Simulation summary

| crystal | system | theory | remark | result |
|---|---|---|---|---|
| short-circuited bottom SrRuO3(001) (SrO-terminated) / tetragonal P4mm PbTiO3(001) / top Al(001) capacitor | 17 cation planes thick, ending in TiO2, cubic perovskite SrRuO3 and fcc Al strained to fit the film, abrupt single-domain model, polarized away from the top interface, reached by spontaneous reversal from the opposite polarity, planes counted from the interface that the polarization points away from | r2SCAN+rVV10 | not checked against measurements; an electrode reconstructed | out-of-plane polar cation-anion offset in cation plane 7 0.33 Å; out-of-plane polar cation-anion offset in cation plane 8 0.44 Å; out-of-plane polar cation-anion offset in cation plane 9 0.32 Å; out-of-plane polar cation-anion offset in cation plane 10 0.43 Å; out-of-plane polar cation-anion offset in cation plane 11 0.31 Å; out-of-plane polar cation-anion offset in cation plane 12 0.41 Å |
| a shorted capacitor of wurtzite AlN (0001) between Pt(111) electrodes | 8 cation planes thick, fcc Pt strained to fit the film, abrupt single-domain model, with 1 N removed and 1 O added for each outermost cation at its top interface, polarized toward the top interface, planes counted from the interface that the polarization points away from | r2SCAN+rVV10 | not checked against measurements; an electrode reconstructed | out-of-plane polar cation-anion offset in cation plane 7 0.53 Å |